First-principles data

| crystal | symmetry | system | measured | method | remark | result |
|---|---|---|---|---|---|---|
| Si₃GeC₆ | Cm, no. 8 | +2.4% [100] uniaxial strain | - | HSE | - | strong optical absorption onset E_onset at 10 μm⁻¹ 4.240 eV; reflectivity at 589 nm 22.04 %; n at 589 nm 2.770; Im(ñ) at 589 nm 0.015; n at 193 nm 3.706; Im(ñ) at 193 nm 1.161 |
| Lu₂SeO₅ | Aem2, no. 39 | using the Bi₂SeO₅ cell parameters | - | r²SCAN+D3(BJ) | - | calculated E_gap 4.45 eV |
| Sn₂WMoS₈ | P3m1, no. 156 | -0.5% [1-100] uniaxial strain | - | LDA | - | calculated E_gap 0.00 eV |
| cubic Pb₂ScNbO₆ | - | - | - | LAK | - | formation energy -2.58 eV atom⁻¹ |
| Au₂SiSe₃ | Cmc2₁, no. 36 | - | - | LDA | doubtful: it relaxed to a cell whose proportions differ from the given one's by over 8% | CBM effective mass 0.23 m0 |
| C₆H₁₂N₂PdS₄ | P-1, no. 2 | under biaxial strain of -3% in the (100) plane | - | r²SCAN+D3(BJ) | - | calculated E_gap 2.32 eV |
| VNi2Si | P21/m | at 5 GPa | - | GGA-PBEsol | - | cell volume per atom 11.1 Å³ per atom |
| EuCu₂Al | R-3m, no. 166 | - | - | optB88-vdW+U | - | electronic DOS in a window of about ±0.2 eV centered on the Fermi energy 0.514 states/eV per atom; mean carrier speed at the Fermi energy 5.816 10⁵ m/s; spin polarisation in the vicinity of the Fermi level 2.51 %; largest atomic spin magnetic moment 6.752 Bohr magnetons |
| Ag2SnS2Te | Imm2 | - | - | HSE | - | unit-cell parameter a 4.308 Å; unit cell dimension b 12.48 Å; unit-cell edge length c 6.157 Å; volumetric mass density 5.279 g/cm3; mean NN distance 2.512 Å |
| RbSbV₂O₆ | I-42m, no. 121 | under 6 GPa | - | r²SCAN | - | volume strain εV -2.899 % |
| MnGaGe | P4/nmm, no. 129 | under biaxial strain of +1.2% in the (001) plane | unstrained MnGaGe (Cu2Sb type, P4/nmm): ordered moment 1.66 μB (for Mn, M(I) site) | rSCAN | - | electronic DOS in a window of about ±0.2 eV centered on the Fermi energy 0.525 states/eV per atom; spin polarisation in the vicinity of the Fermi level -6.19 %; largest atomic spin magnetic moment 2.981 Bohr magnetons |
| V₂MoO₈ | C2/m, no. 12 | under 2 GPa | - | GGA-PBEsol | - | electronic DOS in a window of about ±0.4 eV centered on the Fermi energy 0.159 states/eV per atom |
| ScVTa₂O₈ | P2, no. 3 | - | - | LAK | - | largest atomic spin magnetic moment 1.838 Bohr magnetons |
| CuInSn₆ | R-3, no. 148 | -2.4% [1-100] uniaxial strain | - | r²SCAN | - | unit-cell edge length c 15.17 Å; volumetric mass density 7.025 g/cm3; mean NN distance 2.715 Å; shortest Cu–neighbor distance in the first coordination shell 2.610 Å; maximum distance from Cu to its first-shell neighbors 2.835 Å; average transverse strain 2.249 % |
| LaGaOSe₂ | P4/nmm, no. 129 | - | - | GGA-PBEsol | - | formation energy -1.81 eV atom⁻¹ |
| SrCuIn₃ | I4mm, no. 107 | - | - | HSE | - | calculated E_gap 0.00 eV |